Calculated properties

formula & space group & system & functional & remark & principal ³¹P hyperfine value (smallest in size) [MHz] & principal ³¹P hyperfine value (middle in size) [MHz] & principal ³¹P hyperfine value (largest in size) [MHz] \\
\hline
zinc-blende InP & F-43m & Si on In's site next to a vacancy of P, charge +1, spin 1/2, about Cs symmetry, nucleus: P with 4 In at 2.54 to 2.59 Å, 6.62 Å from the atom with the most spin, mean of 2 alike & HSE06 & the isotropic part lacks core polarization & 42.0 & 42.6 & 58.6 \\
zinc-blende GaP & F-43m & substitutional arsenic impurity at the gallium site (AsGa), charge -1, spin 1/2, about C3v symmetry, nucleus: P with 3 Ga at 2.33 to 2.35 Å and 1 As at 2.42 Å, 2.42 Å from the atom with the most spin, mean of 3 alike & HSE06 & the isotropic part lacks core polarization & 67.9 & 68.8 & 193 \\